Calculated properties

Compound & Space group & Case & Functional & Result \\
\hline
MgHg3RhNi & C2/m & at 4 GPa & r2SCAN & distance from Ni to its farthest first-shell neighbor 2.883 Å; volume change -3.879 % \\
V4Ni & No. 12 & -1.5% biaxial strain in the (001) plane & r2SCAN & distance from Ni to its farthest first-shell neighbor 2.962 Å; out-of-plane strain normal to (001) 1.836 % \\